1. clean Cu(111) single-crystal surface, ordered monolayer of the phosphonic acid C4H11O3P (R-PO(OH)2 → RPO3H* + ½ H2, R = butyl), surface density 3.64 molecules per nm², 1 in each cell: r2SCAN+rVV10 on rev-vdW-DF2 geometries (remark: not checked against measurements) reaction energy per molecule (from the uncoated surface and the gas, negative if favourable) -1.87 eV, work function of the uncoated surface 4.95 eV
2. bare Mo(110), ordered monolayer of the carboxylic acid C11H5F17O2 (R-COOH → RCOO* + ½ H2, R = 1H,1H,2H,2H-perfluorodecyl), 2.38 molecules per nm², 1 per cell: optB88-vdW on rev-vdW-DF2 geometries (remark: not checked against measurements; a carboxylate has bent over, and binds through its carbon too) reaction energy per molecule (from the uncoated surface and the gas, negative if favourable) -3.47 eV
3. bare anatase TiO2(101), ordered monolayer of the sulfonic acid C12H26O3S (R-SO3H → RSO3* + H*, R = dodecyl, H* on a surface anion), 5.17 molecules per nm², 2 per cell: optB88-vdW on rev-vdW-DF2 geometries (remark: not checked against measurements) reaction energy per molecule (from the uncoated surface and the gas, negative if favourable) -2.94 eV
4. bare monoclinic HfO2(-111), ordered monolayer of the amine C10H6F17N (R-NH2 → RNH2*, R = 1H,1H,2H,2H-perfluorodecyl), 2.29 molecules per nm², 1 per cell: BEEF-vdW on rev-vdW-DF2 geometries (remark: not checked against measurements) reaction energy per molecule (from the uncoated surface and the gas, negative if favourable) -1.87 eV
5. clean Au(111) single-crystal surface, ordered monolayer of the carboxylic acid C5H10O2 (R-COOH → RCOO* + ½ H2, R = butyl), surface density 5.49 molecules per nm², 2 in each cell: BEEF-vdW on rev-vdW-DF2 geometries (remark: not checked against measurements; without the herringbone reconstruction) reaction energy per molecule (from the uncoated surface and the gas, negative if favourable) 0.42 eV, work function of the uncoated surface 5.37 eV
6. hydroxylated α-Al₂O₃(0001) slab with 15.3 bridging OH per nm² of surface, ordered monolayer of the silanetriol C11H26O4Si (O-H* + R-Si(OH)3 → O-Si(OH)2R* + H2O, R = 11-hydroxyundecyl), surface density 3.41 molecules per nm², 2 in each cell: r2SCAN+rVV10 on rev-vdW-DF2 geometries (remark: not checked against measurements; the silanes aren't cross-linked) reaction energy per molecule (from the uncoated surface and the gas, negative if favourable) -1.29 eV
7. H-terminated Si(100)-(2×1) (one H per dimer atom), ordered monolayer of the alkene C4H8 (Si-H* + R-CH=CH2 → Si-CH2CH2R*, R = ethyl), surface density 3.38 molecules per nm², 2 in each cell: rev-vdW-DF2 (remark: not checked against measurements) reaction energy per molecule (from the uncoated surface and the gas, negative if favourable) -1.56 eV, reaction energy per area (from the uncoated surface and the gas, negative if favourable) -5.3 eV/nm²
8. clean W(110) single-crystal surface, ordered monolayer of the phosphonic acid C18H39O3P (R-PO(OH)2 → RPO3* + H2, R = octadecyl), surface density 4.04 molecules per nm², 2 in each cell: BEEF-vdW on rev-vdW-DF2 geometries (remark: not checked against measurements) reaction energy per molecule (from the uncoated surface and the gas, negative if favourable) -4.09 eV, work function of the uncoated surface 5.07 eV
9. OH-terminated α-quartz SiO₂(0001) with 9.7 geminal OH groups per nm², ordered monolayer of the aminosilane C15H35NSi (O-H* + R-SiMe2(NMe2) → O-SiMe2R* + HNMe2, R = undecyl), surface density 2.44 molecules per nm², 2 in each cell: rev-vdW-DF2 (remark: not checked against measurements) reaction energy per molecule (from the uncoated surface and the gas, negative if favourable) -1.12 eV, reaction energy per area (from the uncoated surface and the gas, negative if favourable) -2.7 eV/nm²
10. bare m-ZrO₂(1̄11) surface, ordered monolayer of the alcohol C18H38O (R-OH → RO* + H*, R = octadecyl, H* on a surface anion), surface density 2.25 molecules per nm², 1 in each cell: BEEF-vdW on rev-vdW-DF2 geometries (remark: not checked against measurements) reaction energy per molecule (from the uncoated surface and the gas, negative if favourable) -2.35 eV
11. clean Co(0001) single-crystal surface, ordered monolayer of the thiol C11H24S (R-SH → RS* + ½ H2, R = undecyl), surface density 4.76 molecules per nm², 1 in each cell: optB88-vdW on rev-vdW-DF2 geometries (remark: not checked against measurements) reaction energy per molecule (from the uncoated surface and the gas, negative if favourable) -2.87 eV
12. pristine TiN(100), ordered monolayer of the thiol C4H10S (R-SH → RS* + ½ H2, R = butyl), surface density 3.2 molecules per nm², 2 in each cell: rev-vdW-DF2 (remark: not checked against measurements) reaction energy per molecule (from the uncoated surface and the gas, negative if favourable) -1.47 eV, reaction energy per area (from the uncoated surface and the gas, negative if favourable) -4.7 eV/nm², work function of the uncoated surface 3.18 eV
13. bare m-WO₃(001) surface, ordered monolayer of the amine C6H7N (R-NH2 → RNH2*, R = phenyl), surface density 3.69 molecules per nm², 2 in each cell: optB88-vdW on rev-vdW-DF2 geometries (remark: not checked against measurements) reaction energy per molecule (from the uncoated surface and the gas, negative if favourable) -1.73 eV
14. bare Ru(0001), ordered monolayer of the alkyne C14H26 (R-C≡CH → RCC* + ½ H2, R = dodecyl), 4.54 molecules per nm², 2 per cell: rev-vdW-DF2 (remark: not checked against measurements) reaction energy per molecule (from the uncoated surface and the gas, negative if favourable) -3.43 eV, reaction energy per area (from the uncoated surface and the gas, negative if favourable) -15.6 eV/nm², work function of the uncoated surface 5.34 eV
15. clean Ni(111) single-crystal surface, ordered monolayer of the thiol C2H6S (R-SH → RS* + ½ H2, R = ethyl), surface density 5.5 molecules per nm², 2 in each cell: BEEF-vdW on rev-vdW-DF2 geometries (remark: not checked against measurements) reaction energy per molecule (from the uncoated surface and the gas, negative if favourable) -1.27 eV, work function of the uncoated surface 5.28 eV
16. clean Ag(111) single-crystal surface, ordered monolayer of the carboxylic acid C19H38O2 (R-COOH → RCOO* + ½ H2, R = octadecyl), surface density 5.56 molecules per nm², 2 in each cell: optB88-vdW on rev-vdW-DF2 geometries (remark: not checked against measurements) reaction energy per molecule (from the uncoated surface and the gas, negative if favourable) -2.50 eV
17. pristine Cu₂O(111), ordered monolayer of the carboxylic acid C3H6O2 (R-COOH → RCOO* + H*, R = ethyl, H* on a surface anion), surface density 4.84 molecules per nm², 3 in each cell: BEEF-vdW on rev-vdW-DF2 geometries (remark: not checked against measurements; a non-stoichiometric surface may be more stable; not every molecule is bonded to the surface; protons moved, so the layer isn't quite the equation's product; includes a rearrangement of the surface) reaction energy per molecule (from the uncoated surface and the gas, negative if favourable) -1.18 eV
18. bare Ta(110), ordered monolayer of the carboxylic acid C9H18O2 (R-COOH → RCOO* + ½ H2, R = octyl), 3.72 molecules per nm², 2 per cell: BEEF-vdW on rev-vdW-DF2 geometries (remark: not checked against measurements; a carboxylate has bent over, and binds through its carbon too) reaction energy per molecule (from the uncoated surface and the gas, negative if favourable) -3.44 eV